At the MACE-MPA-0+D3(BJ) (machine-learned potential) level, P substituting for Sb (site 2 of 4) in Al8As3Sb5 [Pm] (1 in 20) shows a substitutional energy of -0.80 eV. According to r²SCAN, VMoGe₄ [Cmme] has a heat of formation of -0.09 eV atom⁻¹. At the HISS level, the (10-10) surface of Sc3Pt2Sn3 [P-62m] (19.3 Å film) shows a vacuum work function of 3.97 eV. According to r²SCAN, Na substituting for Cd in Cu2CdGeSSe3 [P1] (1 in 5) has a lattice parameter along the a axis of 5.747 Å, a b-axis lattice constant of 5.733 Å, a unit-cell parameter c of 6.725 Å, a ⟨d_NN⟩ (dopant site, 4-fold coordination) of 2.729 Å and a change in average atomic volume of 0.231 %. According to HSE06, CdZn2Se2Te [P3m1] has a CBM effective mass of 0.12 m_0. At the LDA level, a neutral Ag vacancy (4-fold site) in Ag5F3Br2 [C2/m] (30-atom cell, from the pure elements) (remark: doubtful: it includes the strain energy of another functional's geometry) shows a defect formation enthalpy ΔH_f of 0.46 eV. At the LDA level, the Hf₂PdSi₂ (1 0 0) surface [Immm] (slab thickness = 5.7 Å) shows a N(E) within ~0.2 eV of E_F of 0.634 states/eV per atom. At the PET-OMAD-S+D3(BJ) (machine-learned potential) level, an isolated sheet of BiAs₃S₆ [P2₁/m] (1 layer thick) shows a heat of formation of -0.19 eV atom⁻¹.